{"compound": "Al3In3Sb4As2", "space_group": "P3m1", "method": "HSE06 hybrid DFT", "remark": "doubtful: it includes the strain energy of another functional's geometry", "formation energy [eV per atom]": -0.3}
{"compound": "CoPtNi2Ag4", "space_group": "I4mm", "method": "PET-OMat-S (machine-learned potential)", "formation energy [eV per atom]": 0.3}
{"compound": "MoPtAl", "space_group": "Cmmm", "method": "SevenNet-l3i5 (machine-learned potential)", "remark": "doubtful: it relaxed to a cell whose proportions differ from the given one's by over 8%", "formation energy [eV per atom]": -0.4}
{"compound": "Cu6Ge", "space_group": "R-3m", "method": "DFT-LDA", "remark": "doubtful: it includes the strain energy of another functional's geometry", "formation energy [eV per atom]": 0.0}
{"compound": "CrAg3Te4", "space_group": "Ima2", "method": "mBEEF", "remark": "doubtful: it includes the strain energy of another functional's geometry", "formation energy [eV per atom]": -0.1}
{"compound": "InAl4N2As3", "space_group": "I-4m2", "method": "PET-MAD-S 1.6 (machine-learned potential)", "formation energy [eV per atom]": -0.5}
{"compound": "YSc4AlN6", "space_group": "P3m1", "method": "r2SCAN meta-GGA", "formation energy [eV per atom]": -1.9}
{"compound": "Ca2PbCl6", "space_group": "P-31c", "method": "rev-vdW-DF2", "formation energy [eV per atom]": -2.1}